{"formula": "SnSrS2", "sg": "Pm, no. 6", "xc": "MS1", "electron effective mass [m_e]": 0.24}
{"formula": "Rb2Li4PSb", "sg": "Pmm2", "xc": "HISS+SOC", "electron effective mass [m_e]": 0.28}
{"formula": "Na4Br3F", "sg": "Pm-3m", "xc": "PBEsol+D3(BJ)", "electron effective mass [m_e]": 0.35}
{"formula": "HgKCsTe", "sg": "F-43m, no. 216", "xc": "r²SCAN", "electron effective mass [m_e]": 0.36}
{"formula": "Na3KSiCN4", "sg": "Cm, no. 8", "xc": "HSE06", "electron effective mass [m_e]": 0.56}
{"formula": "YGeNO2", "sg": "Imma, no. 74", "xc": "PBEsol", "electron effective mass [m_e]": 0.74}
{"formula": "Ag2SrSe2", "sg": "P-3m1, no. 164", "xc": "r2SCAN+D4", "electron effective mass [m_e]": 0.14}
{"formula": "ThAgLiTl2O4", "sg": "Cm, no. 8", "xc": "LDA", "electron effective mass [m_e]": 0.93}
{"formula": "AgLaRb2I6", "sg": "P-3m1, no. 164", "xc": "HSE06", "electron effective mass [m_e]": 0.59}
{"formula": "SnKSe3", "sg": "P-1, no. 2", "xc": "r2SCAN+D3(BJ)", "electron effective mass [m_e]": 0.48}
{"formula": "Cd2ZnSeTe2", "sg": "I-4m2", "xc": "HSE06", "electron effective mass [m_e]": 0.11}
{"formula": "Ca2AlBiO6", "sg": "I4/m", "xc": "PBEsol", "electron effective mass [m_e]": 0.37}
{"formula": "GaAuTe2", "sg": "P1, no. 1", "xc": "HSE06", "remark": "doubtful: it relaxed to a cell whose proportions differ from the given one's by over 8%", "electron effective mass [m_e]": 0.53}
{"formula": "VCu2AuSe4", "sg": "P-42m, no. 111", "xc": "mBJ", "electron effective mass [m_e]": 1.95}
{"formula": "LiAgGa2S4", "sg": "I-4", "xc": "r2SCAN+SOC", "electron effective mass [m_e]": 0.26}
{"formula": "ordered Zn0.5Cd0.5Se0.25Te0.75", "sg": "Amm2, no. 38", "xc": "PBEsol", "electron effective mass [m_e]": 0.06}
{"formula": "ordered Hg0.5Zn0.5Se0.5Te0.5", "sg": "R3m, no. 160", "xc": "HSE06", "electron effective mass [m_e]": 0.05}
{"formula": "Li2CdBr4", "sg": "P-42m", "xc": "r²SCAN", "electron effective mass [m_e]": 0.37}
{"formula": "Li2RbAsBr6", "sg": "R-3, no. 148", "xc": "SCAN+rVV10", "remark": "doubtful", "electron effective mass [m_e]": 0.95}
{"formula": "LiCdGaTe3", "sg": "Cm", "xc": "PBEsol", "remark": "doubtful", "electron effective mass [m_e]": 0.13}
{"formula": "TiS2Br2", "sg": "C2/m, no. 12", "xc": "r2SCAN+D3(BJ)-ATM", "remark": "doubtful", "electron effective mass [m_e]": 2.65}
{"formula": "InSiTe2S", "sg": "C2, no. 5", "xc": "rVV10", "remark": "doubtful: the gap is so narrow that the bands may be inverted", "electron effective mass [m_e]": 0.10}
{"formula": "Ba2ZrTiS6", "sg": "Fm-3m", "xc": "HLE17", "remark": "doubtful", "electron effective mass [m_e]": 0.32}
{"formula": "Hg2AsI2", "sg": "P-1, no. 2", "xc": "r2SCAN+D3(BJ)", "electron effective mass [m_e]": 0.43}
{"formula": "Ga2AgKS4", "sg": "I-42m, no. 121", "xc": "r²SCAN", "electron effective mass [m_e]": 0.22}
{"formula": "ordered Mg0.5Cd0.5Se0.75S0.25", "sg": "Pmm2, no. 25", "xc": "LDA", "electron effective mass [m_e]": 0.23}
{"formula": "MgLaNO", "sg": "Pmc21", "xc": "vdW-DF3-opt2", "electron effective mass [m_e]": 0.33}
{"formula": "CsRbZn2I6", "sg": "Cm", "xc": "r²SCAN", "electron effective mass [m_e]": 0.37}
{"formula": "ordered AlAs0.4Sb0.6", "sg": "Imm2, no. 44", "xc": "LDA", "electron effective mass [m_e]": 0.34}
{"formula": "SnPb5S5Se", "sg": "P3m1, no. 156", "xc": "TASK", "remark": "doubtful", "electron effective mass [m_e]": 0.20}
{"formula": "vacancy-ordered double perovskite Cs2ZrBr6", "sg": "Fm-3m", "xc": "r²SCAN", "remark": "doubtful", "electron effective mass [m_e]": 1.79}
{"formula": "Lu3K3SeS5", "sg": "P31m, no. 157", "xc": "PBEsol", "electron effective mass [m_e]": 0.54}